DFT results

* one Kr atom on free-standing graphene with a six-atom hole (one ring) whose 6 rim atoms each carry one H, transition-state structure for through-plane transport: r2SCAN+rVV10 vertical distance from the central plane of the sheet 0.01 angstrom, in-plane radial distance r from the defect center 0.00 angstrom, QTAIM charge of Kr 0.03 e, minimum Kr(guest)–H(sheet) distance 2.19 angstrom, pore expansion (mean in-plane displacement of the nearest atoms away from the guest) 0.12 angstrom, maximum atomic displacement in the sheet 1.32 angstrom